Calculations on the fluorine-on-oxygen substitutional defect in InGaZnO4 (amorphous, low density, 5.24 g/cm³) (O site, d(Ga–O) = 1.81, 1.86 Å and d(Zn–O) = 2.00 Å in the defect-free cell) with r2SCAN (remark: a learned potential made the glass; not checked against measurements; one site in one model) yield a reaction energy for filling the oxygen vacancy with ½F2 (charge state 0 → +1, Fermi level at the CBM, negative if favorable) of -4.70 eV and a reaction energy for filling the oxygen vacancy with ½F2 (charge state +2 → +1, Fermi level at the CBM, negative if favorable) of -5.49 eV.
With r2SCAN, we obtain for a divacancy (V2) in c-Si (spin state with total moment 0 μB for defect charge 0 and 1 μB for defect charge -1) (remark: may be a broken-symmetry spin state; the spin is unsure; from an extrapolated curve; such barriers missed their lab check, and real ones can be far lower) a classical thermal barrier for electron capture from the 1D configuration-coordinate model, starting charge state 0 of 0.05 eV.
Calculations on the reaction [C6H6N]* + Hf(MeCp)2Me2 → Me* + [C6H6N]Hf(MeCp)2Me (Hf(MeCp)2Me2 = dimethylbis(methylcyclopentadienyl)hafnium) at a full inhibitor layer of aniline (bound by aniline + OH* → C6H6N* + H2O; 4.2 per nm²) on amorphous HfO2 with 6.7 OH per nm² (1.19 nm² cell, gas at 10 Pa) with transition-state theory on optB88-vdW//r2SCAN+rVV10 (remark: not checked against measurements; a higher saddle may lie on the way; from a constrained structure, not a true saddle; one patch of a glass that a learned potential made; with estimated vibrations) yield a log10 of the reverse rate constant in s⁻¹ at 250 °C of -9.3 and a log10 of the reactive uptake coefficient at 250 °C of -20.7.
With LAK, we obtain for Mo (No. 229) (remark: not checked against measurements) a ballistic conductance per unit area across the (001) plane of 1.20 ×10¹⁵ S/m², a ballistic conductance per unit area across the (110) plane of 1.11 ×10¹⁵ S/m², a ballistic conductance per unit area across the (111) plane of 1.16 ×10¹⁵ S/m² and a direction-averaged specific Sharvin conductance of 1.16 ×10¹⁵ S/m².
Calculations on Sn interstitial in a-SiO2 (q = +1 e, Fermi level in mid-gap, arithmetic mean over the global-minimum sites of the cells) with r2SCAN+rVV10 on r2SCAN geometries (remark: not checked against measurements; a learned potential made the glass) yield a formation energy with μ_Sn = E(bulk Sn) of 1.93 eV and a formation energy with μ_Sn set to the energy of an isolated Sn atom of -1.45 eV.
With harmonic transition-state theory on RPBE//rev-vdW-DF2, we obtain for loss of one H atom from adsorbed CH3CHCH to the surface, forming CH3CHC* and H*, on Al-terminated Al3Ti(110) a log10 of the forward rate constant in s⁻¹ at 200 °C of 9.6, a log10 of the forward rate constant in s⁻¹ at 300 °C of 10.2, a log10 of the forward rate constant in s⁻¹ at 400 °C of 10.7 and a log10 of the reverse rate constant in s⁻¹ at 300 °C, per site at unit coverages of 12.0.
With r2SCAN ΔSCF on r2SCAN+rVV10 geometries, we obtain for a surface W atom (bonded to H and 10 W; level with the adsorbate-free surface's top heavy atom; one of 6 alike) beside reacted AsH3 (split into As (on W) and 3 × H (on W)) on bare W(110) surface (at a coverage of 0.88/nm²) (remark: its lab check passed, but had no case like this; other products may be lower) a W 4f7/2 core-level binding energy (CLBE, Fermi-level reference, aligned to one measured peak) of 31.19 eV, a XPS chemical shift of W 4f7/2 from the substrate component of -0.20 eV, an initial-state component of the W 4f7/2 binding energy shift with respect to the substrate line of -0.09 eV and a final-state contribution to the W 4f7/2 core-level shift relative to the substrate peak of -0.11 eV.
Calculations on Ni3Si (Pm-3m) with optB88-vdW//rev-vdW-DF2 yield an E_f of -0.39 eV atom⁻¹. As measured, it has a formation enthalpy of -149.1 kJ/mol (298 K).
With B3LYP-D4/C-PCM, we obtain for the intermediate in the aqueous cleavage of the Ge-Ge bond of GeH(OH)2-GeH3 (a cluster model of germanium) by water (3 further explicit waters, in pure water, direct path with no adduct; at this point: with the bond broken and a new group on the center) a Ge(central)–Ge(leaving) bond length of 4.414 Å.
Calculations on gaseous FeCl3⁺ (quintet, cation of: iron trichloride) with ωB97X-D3(BJ) (remark: a ground state's spin is unsure) yield a zero-point energy correction of 0.089 eV.
Calculations on a C interstitial defect in low quartz (SiO2) (spin state with total moment 0 μB for defect charge 0 and 1 μB for defect charge -1) with HSE06 (remark: such energies were too low in their lab check) yield an E_em for electron capture at q = 0 (vertical, if radiative) of 0.47 eV, an optical ionization energy (vertical) for electron detrapping from charge -1 of 4.36 eV, a vertical optical emission energy, defect to valence band, charge -1 before capture of 3.46 eV and a vertical valence-band-to-defect transition energy, initial charge 0 of 7.35 eV.
With transition-state theory on rev-vdW-DF2//r2SCAN+rVV10, we obtain for the reaction Ru(tmm)(CO)3 → Ru(tmm)(CO)2* + CO* (Ru(tmm)(CO)3 = tricarbonyl(trimethylenemethane)ruthenium) at a full inhibitor layer of butylphosphonic acid (bound by BuPO3H2 → PC4H10O3* + ½ H2; 5.7 per nm²), less one molecule per cell, on pristine Ru(0001) (1.57 nm² surface unit cell, gas-phase pressure of 10 Pa) (remark: not checked against measurements; from a constrained structure, not a true saddle; the final products' energy is unknown; the inhibitors move aside, over an unknown barrier; the reference layer relaxed to a lower form; with estimated vibrations) a lg(r_net / s⁻¹) per site, competing pathways excluded, T = 150 °C of -40.5, a lg(r_net / s⁻¹) per site, competing pathways excluded, T = 250 °C of -33.0 and a lg(r_net / s⁻¹) per site, competing pathways excluded, T = 350 °C of -27.8.
Calculations on GaBr2⁺ formation from gas-phase GaHBr2 (e⁻ + GaHBr2 → GaBr2⁺ + H + 2e⁻) with PBE0-D3(BJ)//ωB97X-D3(BJ) (remark: not checked against measurements) yield a thermodynamic energy threshold E_thr at 0 K of 10.88 eV.
With r2SCAN+rVV10, we obtain for the reaction HfCpCl3 → HfCl3* + C5H5* (HfCpCl3 = trichloro(cyclopentadienyl)hafnium) at a full inhibitor layer of aniline (bound by aniline → C6H6N* + ½ H2; 5.4 per nm²), less one molecule per cell, on pristine Cu(111) (1.48 nm² surface unit cell) a TS Hf–C distance (reacting, shortest of 5) of 3.43 Å, a longest of the 5 reacting Hf–C distances at the transition state of 4.24 Å and a C–Cu distance between the reacting atoms in the transition state of 2.48 Å.
Calculations on wurtzite AlN with Lu on 4.17% of the cation sites (stress-free, one quasi-random Al46Lu2N48 cell, uniform polarization reversal through the layered hexagonal structure) with HSE06 on r2SCAN+rVV10 geometries (remark: not checked against measurements) yield a switching barrier E_b of 215.6 meV per formula unit.
With PBEsol on r2SCAN geometries, we obtain for Ru migration by the vacancy mechanism in Ti5Si3 (P63/mcm) (on Ti's site, paired with a vacancy of Ti) (remark: not checked against measurements) a binding energy of the solute–vacancy pair (positive values mean binding) of 0.13 eV.